Simulation summary

An ordered alloy with Y on 1 of 16 Ru sites in Ru in P63/mmc (neutral Ru15Y cell of symmetry P-6m2, in tension along [0001], other stresses relaxed) was studied in r²SCAN (remark: run without spin, though a magnetic state lies lower at the highest stress), where its distance between the Ru-Ru neighbours that the load stretches most (at 0% tensile strain) equals 2.691 Å, its distance between the Ru-Ru neighbours that the load stretches most (at 1% tensile strain) equals 2.710 Å, its distance between the Ru-Ru neighbours that the load stretches most (at 2.5% tensile strain) equals 2.739 Å, its distance between the Ru-Ru neighbours that the load stretches most (at 5% tensile strain) equals 2.796 Å, its distance between the Ru-Ru neighbours that the load stretches most (at 7.5% tensile strain) equals 2.879 Å and its distance between the Ru-Ru neighbours that the load stretches most (at 10% tensile strain) equals 2.989 Å.